Calculated properties

## Al2AuTi (space group No. 123), Zr_Ti defect, 12.5% Zr-doped
GGA-PBEsol results
DOS near EF (about ±0.4 eV): 0.467 states/eV per atom

## CuRbF3 (space group No. 65), Na_Rb defect, sublattice concentration 1/6
HSE results
DOS near EF (about ±0.4 eV): 0.154 states/eV per atom

## LaScHfPt2 (space group I-4m2), Zr substituting for Hf, 11.1% Zr
GGA-PBEsol results
DOS near EF (about ±0.4 eV): 0.834 states/eV per atom

## GaPt2Si (space group No. 11), neutral Ga_i defect, 32-atom supercell
rev-vdW-DF2 results
DOS near EF (about ±0.4 eV): 0.224 states/eV per atom

## Ni2PtTe3SeS2 (space group No. 1)
rev-vdW-DF2 results
DOS near EF (about ±0.4 eV): 0.467 states/eV per atom
enthalpy of mixing ΔH_mix from the R3 end members PtNi2Te3Se3 and PtNi2Te3S3: 2.478 meV per atom

## Y4PdAg2Ga (space group R-3m), In substituting for Ga, 1 in 4
GGA-PBEsol results
DOS near EF (about ±0.4 eV): 0.689 states/eV per atom

## Y4Sb3S (space group No. 65), neutral Va_Sb defect (site 1 of 2), 32-atom supercell
GGA-PBEsol results
DOS near EF (about ±0.4 eV): 0.390 states/eV per atom

## MoW2TaP4 (space group No. 156), B_P defect (next to 3 Mo and 3 W), sublattice concentration 1/16
MS-B86bl results
DOS near EF (about ±0.4 eV): 0.393 states/eV per atom

## B8 AlP, (11-20) facet, 7.2 Å slab
WC results
DOS near EF (about ±0.4 eV): 0.281 states/eV per atom

## TiNi2Al5 (space group P2/m), Ga substituting for Al (site 3 of 4), 1 in 20
GGA-PBEsol results
DOS near EF (about ±0.4 eV): 0.611 states/eV per atom

## V2Te3, freestanding sheet
BEEF-vdW results
DOS near EF (about ±0.4 eV): 0.663 states/eV per atom

## alpha-MoB2, K_Mo defect, sublattice concentration 1/8
r²SCAN+SOC results
DOS near EF (about ±0.4 eV): 0.403 states/eV per atom

## ScCaSe2 (space group No. 123), Na_Ca defect, sublattice concentration 1/8
LDA results
DOS near EF (about ±0.4 eV): 0.436 states/eV per atom

## Ni4Mg2C (space group No. 141)
BEEF-vdW results
DOS near EF (about ±0.4 eV): 0.525 states/eV per atom

## CuO (space group P42/mmc), Bi substituting for Cu, 1 in 16
r²SCAN+SOC results
DOS near EF (about ±0.4 eV): 0.552 states/eV per atom

## Sn4WTi15C8P4 (space group No. 156)
r²SCAN+SOC results
DOS near EF (about ±0.4 eV): 0.362 states/eV per atom

## Pt3IrSr2Ge4 (space group No. 115)
r²SCAN+SOC results
DOS near EF (about ±0.4 eV): 0.420 states/eV per atom

## AlPt3 (space group No. 221)
r²SCAN results
DOS near EF (about ±0.4 eV): 0.572 states/eV per atom
G_VRH: 101.2 GPa
VRH-averaged elastic modulus E: 267.3 GPa
elastic stiffness coefficient c11: 350.4 GPa
elastic stiffness coefficient c12: 196.4 GPa
elastic stiffness coefficient c44: 121.6 GPa

## Sc2PAs (space group P63/mmc), neutral P vacancy, 32-atom cell
r²SCAN results
DOS near EF (about ±0.4 eV): 0.260 states/eV per atom

## WBaO3 (space group No. 221)
r²SCAN-L results
DOS near EF (about ±0.4 eV): 0.374 states/eV per atom

## RuWO5 (space group Pmma), neutral Ru-on-W antisite, 28-atom cell
r²SCAN results
DOS near EF (about ±0.4 eV): 0.365 states/eV per atom

## La3RhAg2In3 (space group P31m), neutral Ag vacancy, 27-atom cell
HSE results
DOS near EF (about ±0.4 eV): 0.752 states/eV per atom

## TaSi2 (space group No. 153), Ag_Ta defect, sublattice concentration 1/9
HSE results
DOS near EF (about ±0.4 eV): 0.248 states/eV per atom

## Fe2Co3Pd3 (space group P3m1), Li substituting for Pd (next to 6 Co and 6 Pd), 16.7% Li
GGA-PBEsol results
DOS near EF (about ±0.4 eV): 1.074 states/eV per atom
spin polarization around the Fermi energy: -50.60 %
cell spin magnetic moment: 22.05 μB
largest on-site spin moment: 2.777 μB

## RhZrMg2 (space group No. 216), In_Mg defect (next to 4 Mg and 4 Zr), sublattice concentration 1/16
vdW-DF2 results
DOS near EF (about ±0.4 eV): 0.792 states/eV per atom

## Mo6VTa (space group No. 123), Nb_Ta defect, sublattice concentration 1/4
HSE results
DOS near EF (about ±0.4 eV): 0.409 states/eV per atom

## A15 V3Pd (space group Pm-3n), Na substituting for V, 1 in 24
HISS results
DOS near EF (about ±0.4 eV): 0.604 states/eV per atom

## Ga4Co3Mn (space group No. 123)
r²SCAN results
remark: doubtful
DOS near EF (about ±0.4 eV): 0.426 states/eV per atom
spin polarization around the Fermi energy: -7.12 %
largest on-site spin moment: 3.268 μB

## Ni11CoFe4 (space group No. 123)
GGA-PBEsol results
DOS near EF (about ±0.4 eV): 0.838 states/eV per atom
spin polarization around the Fermi energy: -55.54 %
G_VRH: 115.5 GPa
VRH-averaged elastic modulus E: 296.6 GPa
elastic stiffness coefficient c11: 319.9 GPa
elastic stiffness coefficient c12: 188.7 GPa

## Mg3ZrCu8 (space group P3m1), Co substituting for Cu (site 1 of 4), 1 in 24
HSE results
DOS near EF (about ±0.4 eV): 0.361 states/eV per atom
spin polarization around the Fermi energy: -0.63 %
cell spin magnetic moment: 1.862 μB
largest on-site spin moment: 1.972 μB

## YPdAuAg (space group I-4m2)
r²SCAN results
DOS near EF (about ±0.4 eV): 0.432 states/eV per atom

## Ca6AuZn5 (space group C2/m), Mg substituting for Zn (next to 8 Ca), 1 in 15
SG4 results
DOS near EF (about ±0.4 eV): 0.664 states/eV per atom